First-principles data

Within DFT (r2SCAN), PdPbF6 (#166) is found to have a volume per atom of 13.4 Å^3/atom.
Ag3SbO4 (P-43n) (+1% uniaxial strain along [110]) was studied in BEEF-vdW, where its volume per atom equals 16.6 Å^3/atom.
Cs6OTe2 (#164) was studied in vdW-DF3-opt2, where its volume per atom equals 40.8 Å^3/atom.
Within DFT (r2SCAN), Mg3NCl2I (#6) is found to have a volume per atom of 23.6 Å^3/atom.